compound & space group & method & remark & total magnetic moment per atom [μB/atom] & experiment \\
\hline
half-Heusler PdSbY & - & DFT (PBE) & - & 0.0 & - \\
Cl2I2Tc & P2/c & r²SCAN+rVV10 & - & 0.0 & - \\
AlB2Sc6Sn & Fm-3m & DFT (PBE) & - & 0.0 & - \\
MnNiP & P4/nmm & DFT (PBE) & - & 0.0 & - \\
BNb2Rh6 & P4/mmm & DFT (r2SCAN) & - & 0.0 & - \\
CsBi2O3I & R3m & r²SCANh & - & 0.0 & - \\
MnO4Se & I-4 & r²SCAN+U & - & 0.0 & - \\
Na2(NO2)(NO3) & P1 & DFT (PBEsol) & - & 0.0 & - \\
ordered RbI1.5Br1.5 & P2_1/m & r²SCAN+rVV10 & - & 0.0 & - \\
vacancy-ordered double perovskite Br6Cs2Sn & - & HSEsol & - & 0.0 & - \\
CaFe2S4 & P4/nbm & DFT (r2SCAN) & - & 0.0 & - \\
K2MnN2H2 & Ibam & DFT (r2SCAN) & - & 0.0 & - \\
VNi2 & Cmcm & DFT (r2SCAN) & - & 0.0 & - \\
F4MgNa2 & P2_1/c & DFT (r2SCAN) & - & 0.0 & - \\
FeN & F-43m & DFT (r2SCAN) & - & 0.0 & - \\
BaN2Zr & P4/nmm & r²SCAN+rVV10 & - & 0.0 & - \\
SrCrF4 & I4/mcm & r²SCAN+U+rVV10 & the magnetic order is undecided & 0.7 & - \\
tetragonal O4ReTl & - & r²SCAN+rVV10 & - & 0.0 & - \\
AgV3O7 & C2 & DFT (PBE) & - & 0.2 & - \\
F6Fe2Rb & Imm2 & r²SCAN+U & - & 0.1 & - \\
AgF3 & R-3c & r²SCANh & - & 0.0 & - \\
Cu2ZnGeTe4 & I-42m & r²SCAN+rVV10 & - & 0.0 & - \\
FeO5Ra3 & Ibam & DFT (r2SCAN) & - & 0.0 & - \\
NdRu2Si2 & I4/mmm & DFT (r2SCAN) & 4f moments left out & 0.0 & NdRu2Si2 (phase not stated): saturation moment per atom = 0.56 μB (along c, 4.2 K, magnetization curves) \\